crystal  symmetry  theory  modulus of elasticity in shear [GPa]  elastic modulus [GPa]
Li2Cu2Mg2PH4Cl9  P1  DFT-r2SCAN  10  26
Cs3SiF7  P4/mbm  DFT-r2SCAN  12  31
LuPuO$_4$  Fddd, No. 70  DFT-r2SCAN  71  191
NaTh$_2$S$_3$  R-3m, No. 166  DFT-r2SCAN  39  97